## the reaction CoCp(CO)2(g) + 1/2 CH3CH2OH(g) → Co(s) + CpH(g) + 1/2 CH3CHO(g) + 2 CO(g)
r²SCAN+rVV10//rev-vdW-DF2 results
remark: this method missed its lab check, putting depositions too far uphill
ΔE_rxn (electronic): 2.20 eV
free energy of reaction, ΔG_r, at 200 °C and a partial pressure of 1 bar for each gas: 0.59 eV
free energy of reaction, ΔG_r, at 300 °C and a partial pressure of 1 bar for each gas: 0.29 eV
free energy of reaction, ΔG_r, at 400 °C and a partial pressure of 1 bar for each gas: 0.00 eV